Formula; Space group; Theory; Remark; Result
Zr₂ScNi₃; Immm; MACE-MPA-0 (machine-learned potential); without LO-TO splitting; highest Γ-point phonon frequency 224 1/cm
C₁₈H₁₂As₄; P1̄; rVV10; -; volume 13.1 A^3/atom